Calculated properties

[r2SCAN with HSE06 band edges] crystalline WC on amorphous ZrO2 with 2 O/nm² between them (remark: a learned potential made the glass; doubtful): p-type Schottky barrier = 3.375 eV
[r2SCAN with HSE06 band edges] TaPd3/InGaAs2 (001) Schottky contact (remark: this method failed its lab check): n-type Schottky barrier = 0.08 eV, p-type Schottky barrier = 0.44 eV
[r²SCAN] Te in place of Ge or Si at the interface of Ge on Si(001), 1.69×10¹⁴ per cm²: energy on the substitutional site in the interior of Si relative to the main interface site = -0.01 eV, energy for Si-site substitution in the sixth atomic plane of Si with respect to the main interfacial site = -0.01 eV, relative energy (Si site in the 3rd Si atomic layer vs. main interface site) = 0.00 eV, solute energy relative to the main interface site (Si site, second atomic layer on the Si side) = 0.02 eV, energy on the substitutional site in the first atomic layer of Si relative to the main interface site = 0.07 eV, energy on the substitutional site in the first atomic layer of Ge relative to the main interface site = 0.02 eV
[dielectric-dependent PBE0] 4H-SiC/a-Ga0.9La0.1O1.09N0.27 interface (remark: a learned potential made the glass): calculated insulator bandgap E_g = 4.017 eV